Simulation summary

NaBa2O6I [I4/mmm, no. 139]
functional: HSE06
calculated largest energy gap near the Fermi level: 4.359 eV
calculated gap between the highest occupied and lowest unoccupied levels: 4.359 eV

Zn3STe2 [P6_3mc, no. 186], neutral S vacancy defect (VS), pure-element reservoirs, 36-atom supercell
functional: HSE06
ΔE_f: 3.24 eV

tetragonal PbTiO3 [P4mm]
functional: PBE0
calculated largest energy gap near the Fermi level: 3.785 eV
calculated gap between the highest occupied and lowest unoccupied levels: 3.785 eV

tantalum tungsten vanadium carbide Ta2WV3C6 [C2/m, no. 12], neutral Ta-on-vanadium antisite (Ta_V) (site 2 of 2), pure-element reservoirs, 24-atom supercell
functional: PET-OMAD-S (machine-learned potential)
ΔE_f: -0.23 eV

lanthanum rhodium aluminum germanide La2RhAl4Ge2 [I4/mmm, no. 139], (100) slab, 4.3 Å thick
functional: r2SCAN
surface energy: 1.27 J/m²

francium potassium hydride FrK2H3 [P-3m1, no. 164]
functional: PET-MAD-S 1.6 (machine-learned potential)
cell volume per atom: 26.7 A^3/atom

TlHfS2F [P2_1/m, no. 11], (100) slab, 15.0 Å thick
functional: HSE06
ionization energy: 6.58 eV

Tl2MnSiSe4 [I-42m, no. 121], (100) slab, 7.9 Å thick
functional: HSE06
remark: not the ground state
net magnetic moment μ: 0.62 Bohr magnetons per atom

Nb8Au intermetallic [I4/mmm, no. 139], (110) slab, 13.7 Å thick
functional: HSE06
calculated energy gap: 0.00 eV

Hf6PtSn intermetallic [Pm-3, no. 200], neutral Hf-on-Pt antisite (HfPt), pure-element reservoirs, 32-atom supercell
functional: PBEsol
ΔE_f: 3.36 eV

C15 TiCo2, Cd incorporated on the Co sublattice (CdCo), 1 out of 16
functional: r2SCAN
remark: doubtful
cell spin magnetic moment: 13.73 μB
largest single-site spin moment (m_max): 1.410 μB

hafnium ruthenium iron carbide HfRu2FeC [P4/mmm, no. 123], neutral Fe vacancy defect (VFe), pure-element reservoirs, 30-atom supercell
functional: PBEsol
ΔE_f: 1.91 eV

palladium tin telluride Pd5SnTe2 [I4/mmm, no. 139], 2D sheet, number of layers: 1
functional: rVV10
cleaving energy: 0.65 J/m²

MgBeZnTe3 [P3m1], (11-20) surface, 6.4 Å film
functional: PBEsol
surface energy: 0.34 J/m²

Ag3Al intermetallic [C2/c, no. 15], (001) slab, 4.7 Å thick
functional: HSEsol
N(E) within ~0.2 eV of E_F: 0.352 states/eV per atom

rock-salt lead selenide [Fm-3m, no. 225]
functional: r2SCAN
lattice parameter a: 18.53 Å
lab value: a = 6.117 Å (NaCl type, 300 K)

Heusler MnCo2Ge, Sn incorporated on the Mn sublattice (SnMn), 1 out of 8
functional: BEEF-vdW
remark: doubtful: it includes the strain energy of another functional's geometry
substitution energy: 1.95 eV

silver lead bromide Ag2PbBr4 [C2/m, no. 12], (010) slab, 11.2 Å thick
functional: PBEsol
ionization energy: 5.90 eV

Ag8Cu [R-3], (0001) surface, 6.9 Å film
functional: HISS
remark: doubtful
vacuum work function: 4.40 eV

elpasolite-type K2LiFeF6 [Fm-3m, no. 225]
functional: r²SCAN-L
largest single-site spin moment (m_max): 4.133 μB

NbMoS2Se2 [Imm2, no. 44]
functional: r²SCAN+D3(BJ)
lattice parameter a: 3.316 Å
lattice parameter b: 25.22 Å
length of lattice vector c: 5.744 Å

Hf3S4Te2 [P3m1, no. 156]
functional: HSE06+D3(BJ)
N(E) within ~0.4 eV of E_F: 0.145 states/eV per atom

Ba3FeSb2O6 [P-3m1, no. 164], (10-10) slab, 10.0 Å thick
functional: r2SCAN
remark: not the ground state; doubtful
near-E_F spin polarization: -69.18 %

HfGeO4 (hafnium germanate) [I4_1/amd, no. 141], Ga incorporated on the Ge sublattice (GaGe), 1 out of 8
functional: LDA
cell spin magnetic moment: 0.969 μB
largest single-site spin moment (m_max): 0.098 μB

Ti6TeSe [Pm-3, no. 200]
functional: PBEsol
N(E) within ~0.4 eV of E_F: 1.317 states/eV per atom
highest Γ-point phonon frequency of the simulation cell: 279.8 1/cm
formation energy referenced to the Pm-3n phases of Ti3Te and Ti3Se: 16.20 meV per atom

YPtZnAl2 [I4mm]
functional: r2SCAN
lattice parameter a: 4.108 Å
length of lattice vector c: 10.93 Å
D_calc: 7.263 g/cm^3
average nearest-neighbour interatomic distance: 2.611 Å
shortest interatomic distance: 2.486 Å

Pd2Au5Ag [Pbam], Cd substituting for Ag, 1 in 4
functional: LDA
remark: doubtful: it includes the strain energy of another functional's geometry
substitution energy: -0.82 eV

brownmillerite dicalcium aluminate, P incorporated on the O sublattice (PO) (site 3 of 3), 1 out of 20
functional: HSE06
lattice parameter a: 14.88 Å
lattice parameter b: 5.421 Å
length of lattice vector c: 5.267 Å
mean shortest interatomic distance from the doping site: 2.183 Å
change in average atomic volume: 4.481 %

Sc5Si2Te [Fmmm], neutral Te-on-Sc antisite (9-fold site), 32-atom cell
functional: r2SCAN
average outward displacement of the defect's nearest neighbors: 0.060 Å
greatest distance moved by any host atom: 0.257 Å

magnesium tin selenide MgSn4Se5 [C2/m, no. 12], Bi incorporated on the Sn sublattice (BiSn) (site 2 of 2), 1 out of 12
functional: optB88-vdW
remark: doubtful: it includes the strain energy of another functional's geometry
substitution energy: 0.72 eV

Eu (europium) [P6_3/mmc, no. 194], (10-10) slab, 9.9 Å thick
functional: HSE06
net magnetic moment μ: 7.92 Bohr magnetons per atom

BaTl2MoWO8 [R3m, no. 160]
functional: SevenNet-0 (machine-learned potential)
cell volume per atom: 19.6 A^3/atom